First-principles data

| Formula | Symmetry | Case | Theory | Remark | Seebeck coefficient at 600 K and a carrier concentration of 1e+18 cm⁻³ [μV/K] | Seebeck coefficient at 600 K and a carrier concentration of 1e+19 cm⁻³ [μV/K] | Seebeck coefficient at 600 K and a carrier concentration of 1e+20 cm⁻³ [μV/K] | Seebeck coefficient at 600 K and a carrier concentration of 1e+21 cm⁻³ [μV/K] |
|---|---|---|---|---|---|---|---|---|
| LaSc₃S₆ | P2₁/m | free holes | HSE06+SOC | - | 533 | 336 | 152 | 27 |
| ZnZrO₃ | R3̄c | conduction-band electrons | HSE06+SOC | - | -493 | -298 | -126 | -72 |
| Ba₆SrZr(BO₃)₆ | R3̄ | free holes | HSE06+SOC | The holes are so heavy that they may hop rather than move in bands, which the calculation assumes | 793 | 595 | 396 | 196 |
| ScAlF₆ | Fm3̄m | free holes | HSE06+SOC | - | 867 | 669 | 470 | 271 |